Simulation summary

cyclo[CH(O)CHCHCH2CHCH](ads) + O(ads) → cyclo[CH(O)CHCHCHCHCH](ads) + OH(ads) on Ir(100)
functional: rev-vdW-DF2
remark: not checked against measurements
surface reaction energy ΔE, each adsorbate in its own cell: -0.36 eV

reaction Cu(hfac)(vtms)* → Cu(hfac)* + vtms* on Al/Cu-terminated η2-CuAl(001) (axes b < c < a), hfac: hexafluoroacetylacetonate, vtms: vinyltrimethylsilane, SiC5H12
functional: r2SCAN+rVV10//rev-vdW-DF2
remark: this method puts whole depositions too far uphill
surface reaction energy ΔE, each adsorbate in its own cell: -0.49 eV

reaction Zr(N(CH3)2)3(Cp)* + H* → Zr(N(CH3)2)2(Cp)* + HN(CH3)2* on Al-terminated D023-ZrAl3(110)
functional: r2SCAN+rVV10//rev-vdW-DF2
remark: this method puts whole depositions too far uphill
surface reaction energy ΔE, each adsorbate in its own cell: -1.53 eV

reaction Al(N(CH3)2)(dmap)* → Al(N(CH3)2)* + dmap* on Al-terminated NiAl(100), dmap: 1-dimethylamino-2-propoxide
functional: RPBE//rev-vdW-DF2
remark: this method puts whole depositions too far uphill
surface reaction energy ΔE, each adsorbate in its own cell: 0.01 eV

InGaZnO4 (amorphous), reaction Zn-O + H2S → Zn-SH + H-O of one molecule with one Zn-O bond, averaged over 3 representative bonds
functional: r2SCAN+rVV10
remark: this method missed its lab check on reaction energies; a learned potential made the glass; the search is unsure in glasses with a metal; many such bonds gave no path; at some sites it includes a lasting rearrangement of the glass
product-state energy with the free molecule plus empty glass as the zero of energy (negative = more stable): 1.45 eV

CH3C(O)CHCCCH* dissociation to CH2C(O)CHCCCH* + H* at the (100) surface of rhodium
functional: r2SCAN+rVV10//rev-vdW-DF2
remark: not checked against measurements
surface reaction energy ΔE, each adsorbate in its own cell: -0.29 eV

reaction Hf(N(CH3)2)(NH3)(Cp)* → Hf(N(CH3)2)(Cp)* + NH3* on Hf/N-terminated HfN(100)
functional: RPBE//rev-vdW-DF2
remark: this method puts whole depositions too far uphill
surface reaction energy ΔE, each adsorbate in its own cell: -1.06 eV

CH3CHNCH3_ads → CH3CNCH3_ads + H_ads on aluminum-terminated Ni2Al3(10-11)
functional: RPBE//rev-vdW-DF2
remark: not checked against measurements
surface reaction energy ΔE, each adsorbate in its own cell: 0.20 eV

hydrogen-passivated Si(100)-2×1 surface with one hydrogen atom on each dimer atom, etch step (*Si)2SiI2 → the surface without it + SiI2(g) (SiI2 leaving; once the site has reacted with 1 HI), 1.18 nm² slab model
functional: r2SCAN+rVV10
remark: this method missed its lab check on desorption
reaction energy for infinitely separated products: 3.14 eV

*Al(CH3)ClF → *Al(CH3)Cl + *F on the Al/Ru-terminated RuAl(110) facet
functional: optB88-vdW//rev-vdW-DF2
remark: this method puts whole depositions too far uphill
surface reaction energy ΔE, each adsorbate in its own cell: 0.63 eV

α-cristobalite SiO2(101) with a single-silanol density of 4.9 nm⁻², reaction O-Hf(C5H5)(NMe2)2* + O → O-HfO(C5H5)(NMe2)* + NMe2 (ligand's substitution by a radical; following O-H* + HfCp(NMe2)3 → O-Hf(C5H5)(NMe2)2* + HNMe2; the grafted Hf is bonded to one O of the surface), lateral cell size 1.63 nm²
functional: rev-vdW-DF2//r2SCAN+rVV10
remark: not checked against measurements
E_rxn (non-interacting reactants to non-interacting products): -2.56 eV

splitting of SiH3SiH2SiH2* into SiH2SiH2* + SiH3* on the mixed cobalt/silicon-terminated CoSi2(110) surface
functional: r2SCAN+rVV10//rev-vdW-DF2
remark: not checked against measurements; a bond is so stretched that an adsorbate may be little more than its pieces
surface reaction energy ΔE, each adsorbate in its own cell: -1.08 eV

H2O* + I* → HI* + OH* step on Ni/Si-terminated NiSi(010) in the b < a < c axis setting
functional: optB88-vdW//rev-vdW-DF2
remark: not checked against measurements
surface reaction energy ΔE, each adsorbate in its own cell: 0.46 eV

SiClF2(ads) → SiF2(ads) + Cl(ads) on tetragonal MoSi2(110) (Mo/Si termination)
functional: optB88-vdW//rev-vdW-DF2
remark: not checked against measurements
surface reaction energy ΔE, each adsorbate in its own cell: 0.03 eV

the reaction CH3OH* + I* → CH3O* + HI* on Mo(110) precovered with 5.3 I per nm², 1.12 nm² cell
functional: rev-vdW-DF2
remark: not checked against measurements; the layer rearranges into a higher form than its reference, and a lower one may exist
surface reaction energy ΔE, each adsorbate in its own cell: 0.65 eV

otherwise unpassivated Ge(001)-(2×1), reaction Al(CH3)2* → AlCH3* + CH3* (decomposition of an adsorbed fragment; the group's CH3 moves to a surface Ge atom that is three or more bonds from its site, and its Al atom bonds to a surface Ge atom that is two bonds from its site) at the two atoms of one dimer (Ge-Al(CH3)2 and Ge-CH3), lateral cell area of 2.56 nm²
functional: HSE06-D3(BJ)//r2SCAN+rVV10
remark: not checked against measurements; a state with two lone dangling bonds may have a lower, spin-polarized form
reaction energy (negative = exothermic): -0.05 eV

Cl loss from adsorbed CoCl2 to give CoCl* and Cl* on Co/Si-terminated CoSi(100) with 20.5 atoms/nm² of predeposited Co, lateral cell area: 1.17 nm²
functional: r2SCAN+rVV10//rev-vdW-DF2
remark: this method puts whole depositions too far uphill; the energy of spin polarization is rev-vdW-DF2's; it may split as it lands; the slab's lower magnetic state isn't used; may be off by tenths of an eV, from the treatment of spin
surface reaction energy ΔE, each adsorbate in its own cell: 0.09 eV

β-Si3N4(0001) passivated by 6.0 NH2 and 6.0 NH per nm², etch step (*N)2(*NH)SiF + HF(g) → (*N)2SiF2···*NH2 (HF adding across the Si-N back bond (to *NH), with a neighbouring group of the surface as the proton's relay), A = 1.50 nm² per surface cell
functional: RPBE//r2SCAN+rVV10
remark: not checked against measurements; other bonds change too
reaction energy from the separated reactants to the product: 0.65 eV

Mo(NH3)(PF3)5(ad) → Mo(NH2)(PF3)5(ad) + H(ad) on β-Mo2N(001) (Mo/N-terminated)
functional: RPBE//rev-vdW-DF2
remark: this method puts whole depositions too far uphill
surface reaction energy ΔE, each adsorbate in its own cell: -0.34 eV

reaction Si3H8* + Cl* → SiH3SiH2SiH2* + HCl* on Si-terminated PtSi(011) (axes b < a < c) precovered with 6.3 Cl per nm², lateral cell area: 1.58 nm²
functional: rev-vdW-DF2
remark: not checked against measurements; the layer rearranges into a higher form than its reference, and a lower one may exist
surface reaction energy ΔE, each adsorbate in its own cell: 0.21 eV